ordered GaP$_{0.5}$Sb$_{0.5}$ (C2/m) | DFT (LDA) (remark: doubtful: it includes the strain energy of another functional's geometry) | E$_{form}$: -0.03 eV/atom
ordered Hg$_{0.5}$Mg$_{0.5}$S$_{0.25}$Te$_{0.5}$Se$_{0.25}$ (Amm2) | vdW-DF-cx | E$_{form}$: -0.65 eV/atom
Ir$_6$TaZr (P4/mmm) | DFT-PBEsol | ρ(300 K): 8.9 micro-ohm cm
HfTeSe (C2/m), at 4 gigapascals | rVV10 | volume: 26.1 Å³ per atom
Zr$_2$SbS (R3m) | DFT-PBEsol | mean ρ$_0$ × λ over crystal directions: 12.55 10⁻¹⁶ Ω m² | basal-plane resistivity scaling figure of merit (ρ$_{0λ}$): 12.18 10⁻¹⁶ Ω m² | c-axis resistivity–mean free path product: 13.37 10⁻¹⁶ Ω m² | Poisson's ratio (Voigt–Reuss–Hill average): 0.277 | isotropic aggregate V$_P$: 5.532 km/s | transverse wave speed c$_T$ in a polycrystalline solid: 3.071 km/s
ordered Cd$_{0.75}$Zn$_{0.25}$S$_{0.75}$Te$_{0.25}$ (P3m1) | DFT-r2SCAN | a: 4.177 Å | lattice parameter c: 13.83 Å | calculated density: 4.979 g/cm3 | nearest-neighbor distance averaged over all atoms: 2.508 Å
GaTlLi$_2$Te$_4$ (I-4) | SOGGA (remark: doubtful: it includes the strain energy of another functional's geometry) | E$_{form}$: -0.44 eV/atom
Pb$_3$Ge$_5$ (Amm2), using the Sn$_3$Ge$_5$ cell parameters | DFT-r2SCAN | DOS near E$_F$ (about ±0.2 eV): 0.132 states/eV per atom
RhBaGeSi$_2$ (I4mm) | DFT-PBEsol | ρ(300 K): 29.9 micro-ohm cm
TaCo$_2$Si$_3$ (P-4m2) | PET-OMat-S (machine-learned potential) (remark: without LO-TO splitting) | maximum zone-center phonon frequency (no LO-TO splitting): 352 cm^-1
ZnAu$_4$Ge$_2$ (P4/mmm), using the Rh$_4$ZnGe$_2$ cell parameters | DFT-r2SCAN | nearest-neighbor distance averaged over all atoms: 2.513 Å | mean distance d$_{avg}$ of the 12 nearest atoms from the Au site: 2.737 Å
SnGe (F-43m), at 2 GPa | DFT-HSE06 (remark: doubtful) | theoretical band-gap energy: 0.28 eV